DFT results

## NaCoPtO4 (space group P4122)
r²SCAN results
ΔH_f: -1.21 eV/atom

## Ac2MgIn (space group Fm-3m)
GGA-PBEsol results
ΔH_f: -0.28 eV/atom